When Ba2NiF6 [I4/mmm, #139] is calculated with r²SCAN+U (remark: without LO-TO splitting), the highest-frequency Γ mode without LO–TO splitting is 490 1/cm. When LaMnOSe2 [C2/m] is calculated with r²SCAN (remark: without LO-TO splitting), the highest-frequency Γ mode without LO–TO splitting is 474 1/cm.